Simulation summary

Task: estimate the r²SCAN on HSE06 geometries result for the Ga-N pair (Ga_Al–Nᵢ) in wurtzite aluminum nitride (P6₃mc) (charge +1, spin 1, about Cs symmetry, nucleus: N with 1 N at 1.27 Å and 2 Al at 1.88 Å, part of the defect, 1.27 Å from the atom with the most spin).
Answer: e²Qq/h (¹⁴N) -1.49 MHz and local spin population from Voronoi analysis 0.767 electrons